When SbAsTe3 (C2/m, monoclinic) is calculated with r2SCAN+rVV10, the lattice thermal conductivity in its best direction at 300 K by the Boltzmann equation in r2SCAN is 1.77 W/(m K).
When Tl2CuCdScTe4 (P3m1, trigonal) (temperature: 300) is calculated with r2SCAN meta-GGA, the lattice thermal conductivity in its best direction at 300 K by the Boltzmann equation in r2SCAN is 0.88 W/(m K), the mean lattice thermal conductivity with one isotope of each element at 300 K by the Boltzmann equation in r2SCAN is 0.67 W/(m K), the share of the heat-carrying phonons' scattering that is by four-phonon collisions at 300 K by the Boltzmann equation in r2SCAN is 19.1 %, the free path beyond which half of the heat is carried at 300 K by the Boltzmann equation in r2SCAN is 4.3 nm, the lattice thermal conductivity along a at 300 K by the Boltzmann equation in r2SCAN is 0.88 W/(m K) and the lattice thermal conductivity along b at 300 K by the Boltzmann equation in r2SCAN is 0.88 W/(m K).
When Be2AlF7 (C2) (temperature: 300, grain: 20) is calculated with r2SCAN meta-GGA, the lattice thermal conductivity in its best direction at 300 K by the Boltzmann equation in r2SCAN is 10.77 W/(m K), the mean lattice thermal conductivity with one isotope of each element at 300 K by the Boltzmann equation in r2SCAN is 8.47 W/(m K), the share of the heat-carrying phonons' scattering that is by four-phonon collisions at 300 K by the Boltzmann equation in r2SCAN is 14.3 %, the free path beyond which half of the heat is carried at 300 K by the Boltzmann equation in r2SCAN is 27.6 nm, the lattice thermal conductivity along a at 300 K by the Boltzmann equation in r2SCAN is 8.44 W/(m K) and the lattice thermal conductivity along b at 300 K by the Boltzmann equation in r2SCAN is 6.81 W/(m K).
When NaLuF4 (P-3, trigonal) (temperature: 300) is calculated with r2SCAN meta-GGA, the lattice thermal conductivity in its best direction at 300 K by the Boltzmann equation in r2SCAN is 2.26 W/(m K), the mean lattice thermal conductivity with one isotope of each element at 300 K by the Boltzmann equation in r2SCAN is 2.17 W/(m K), the share of the heat-carrying phonons' scattering that is by four-phonon collisions at 300 K by the Boltzmann equation in r2SCAN is 8.0 %, the free path beyond which half of the heat is carried at 300 K by the Boltzmann equation in r2SCAN is 18.5 nm, the lattice thermal conductivity along a at 300 K by the Boltzmann equation in r2SCAN is 2.13 W/(m K) and the lattice thermal conductivity along b at 300 K by the Boltzmann equation in r2SCAN is 2.13 W/(m K).
We ran r2SCAN meta-GGA on delafossite AgScO2 (R-3m) (temperature: 300) and found that its lattice thermal conductivity in its best direction at 300 K by the Boltzmann equation in r2SCAN is 28.97 W/(m K), its mean lattice thermal conductivity with one isotope of each element at 300 K by the Boltzmann equation in r2SCAN is 24.08 W/(m K), its share of the heat-carrying phonons' scattering that is by four-phonon collisions at 300 K by the Boltzmann equation in r2SCAN is 16.0 %, its free path beyond which half of the heat is carried at 300 K by the Boltzmann equation in r2SCAN is 47.9 nm, its lattice thermal conductivity along a at 300 K by the Boltzmann equation in r2SCAN is 21.43 W/(m K) and its lattice thermal conductivity along b at 300 K by the Boltzmann equation in r2SCAN is 21.43 W/(m K).
When Ca2AuP (P2_1/m, monoclinic) (temperature: 300) is calculated with r2SCAN meta-GGA, the lattice thermal conductivity in its best direction at 300 K by the Boltzmann equation in r2SCAN is 2.63 W/(m K), the mean lattice thermal conductivity with one isotope of each element at 300 K by the Boltzmann equation in r2SCAN is 2.46 W/(m K), the share of the heat-carrying phonons' scattering that is by four-phonon collisions at 300 K by the Boltzmann equation in r2SCAN is 9.0 %, the free path beyond which half of the heat is carried at 300 K by the Boltzmann equation in r2SCAN is 38.8 nm, the lattice thermal conductivity along a at 300 K by the Boltzmann equation in r2SCAN is 2.41 W/(m K) and the lattice thermal conductivity along b at 300 K by the Boltzmann equation in r2SCAN is 2.63 W/(m K).
We ran r2SCAN meta-GGA on CuAuGa2Te4 (Pc) (temperature: 300) and found that its lattice thermal conductivity in its best direction at 300 K by the Boltzmann equation in r2SCAN is 1.30 W/(m K), its mean lattice thermal conductivity with one isotope of each element at 300 K by the Boltzmann equation in r2SCAN is 1.16 W/(m K), its share of the heat-carrying phonons' scattering that is by four-phonon collisions at 300 K by the Boltzmann equation in r2SCAN is 25.1 %, its free path beyond which half of the heat is carried at 300 K by the Boltzmann equation in r2SCAN is 57.5 nm, its lattice thermal conductivity along a at 300 K by the Boltzmann equation in r2SCAN is 1.30 W/(m K) and its lattice thermal conductivity along b at 300 K by the Boltzmann equation in r2SCAN is 1.01 W/(m K).
When stannite Cu2HgSiTe4 (I-42m) (temperature: 300) is calculated with r2SCAN+rVV10, the lattice thermal conductivity in its best direction at 300 K by the Boltzmann equation in r2SCAN is 2.82 W/(m K), the mean lattice thermal conductivity with one isotope of each element at 300 K by the Boltzmann equation in r2SCAN is 2.62 W/(m K), the share of the heat-carrying phonons' scattering that is by four-phonon collisions at 300 K by the Boltzmann equation in r2SCAN is 21.9 %, the free path beyond which half of the heat is carried at 300 K by the Boltzmann equation in r2SCAN is 78.0 nm, the lattice thermal conductivity along a at 300 K by the Boltzmann equation in r2SCAN is 2.82 W/(m K) and the lattice thermal conductivity along b at 300 K by the Boltzmann equation in r2SCAN is 2.82 W/(m K).
We ran r2SCAN+rVV10 on rock-salt SrTe (Fm-3m) and found that its lattice thermal conductivity in its best direction at 300 K by the Boltzmann equation in r2SCAN is 11.19 W/(m K).
When Zn2BiSb3 (P2_1/c, monoclinic) is calculated with r2SCAN meta-GGA, the lattice thermal conductivity in its best direction at 300 K by the Boltzmann equation in r2SCAN is 6.11 W/(m K).
When ZnBe4Se5 (R3m) (temperature: 300, grain: 20) is calculated with r2SCAN meta-GGA, the lattice thermal conductivity in its best direction at 300 K by the Boltzmann equation in r2SCAN is 31.51 W/(m K), the mean lattice thermal conductivity with one isotope of each element at 300 K by the Boltzmann equation in r2SCAN is 32.13 W/(m K), the share of the heat-carrying phonons' scattering that is by four-phonon collisions at 300 K by the Boltzmann equation in r2SCAN is 8.5 %, the free path beyond which half of the heat is carried at 300 K by the Boltzmann equation in r2SCAN is 66.8 nm, the lattice thermal conductivity along a at 300 K by the Boltzmann equation in r2SCAN is 31.51 W/(m K) and the lattice thermal conductivity along b at 300 K by the Boltzmann equation in r2SCAN is 31.51 W/(m K).
When Mg2VO3 (I4/mmm, tetragonal) (temperature: 300) is calculated with r2SCAN meta-GGA (remark: without scattering by spins), the lattice thermal conductivity in its best direction at 300 K by the Boltzmann equation in r2SCAN is 38.66 W/(m K), the mean lattice thermal conductivity with one isotope of each element at 300 K by the Boltzmann equation in r2SCAN is 34.70 W/(m K), the lattice thermal conductivity along a at 300 K by the Boltzmann equation in r2SCAN is 38.66 W/(m K), the lattice thermal conductivity along b at 300 K by the Boltzmann equation in r2SCAN is 38.66 W/(m K) and the lattice thermal conductivity along c at 300 K by the Boltzmann equation in r2SCAN is 22.79 W/(m K).
We ran r2SCAN meta-GGA on Mg2GaNbO6 (R3, rhombohedral) (temperature: 300) and found that its lattice thermal conductivity in its best direction at 300 K by the Boltzmann equation in r2SCAN is 4.75 W/(m K), its mean lattice thermal conductivity with one isotope of each element at 300 K by the Boltzmann equation in r2SCAN is 4.64 W/(m K), its share of the heat-carrying phonons' scattering that is by four-phonon collisions at 300 K by the Boltzmann equation in r2SCAN is 12.0 %, its free path beyond which half of the heat is carried at 300 K by the Boltzmann equation in r2SCAN is 29.2 nm, its lattice thermal conductivity along a at 300 K by the Boltzmann equation in r2SCAN is 4.75 W/(m K) and its lattice thermal conductivity along b at 300 K by the Boltzmann equation in r2SCAN is 4.75 W/(m K).
We ran r2SCAN meta-GGA on Zn2SeS (R3m, rhombohedral) (temperature: 300) and found that its lattice thermal conductivity in its best direction at 300 K by the Boltzmann equation in r2SCAN is 17.48 W/(m K), its mean lattice thermal conductivity with one isotope of each element at 300 K by the Boltzmann equation in r2SCAN is 18.01 W/(m K), its share of the heat-carrying phonons' scattering that is by four-phonon collisions at 300 K by the Boltzmann equation in r2SCAN is 13.0 %, its free path beyond which half of the heat is carried at 300 K by the Boltzmann equation in r2SCAN is 212.0 nm, its lattice thermal conductivity along a at 300 K by the Boltzmann equation in r2SCAN is 17.48 W/(m K) and its lattice thermal conductivity along b at 300 K by the Boltzmann equation in r2SCAN is 17.48 W/(m K).
We ran r2SCAN meta-GGA on chalcopyrite ZnSiP2 and found that its lattice thermal conductivity in its best direction at 300 K by the Boltzmann equation in r2SCAN is 27.88 W/(m K).
We ran r2SCAN+rVV10 on ZnInNS (P3m1, trigonal) (temperature: 300, grain: 20) and found that its lattice thermal conductivity in its best direction at 300 K by the Boltzmann equation in r2SCAN is 45.99 W/(m K), its mean lattice thermal conductivity with one isotope of each element at 300 K by the Boltzmann equation in r2SCAN is 43.10 W/(m K), its share of the heat-carrying phonons' scattering that is by four-phonon collisions at 300 K by the Boltzmann equation in r2SCAN is 13.4 %, its free path beyond which half of the heat is carried at 300 K by the Boltzmann equation in r2SCAN is 262.0 nm, its lattice thermal conductivity along a at 300 K by the Boltzmann equation in r2SCAN is 45.99 W/(m K) and its lattice thermal conductivity along b at 300 K by the Boltzmann equation in r2SCAN is 45.99 W/(m K).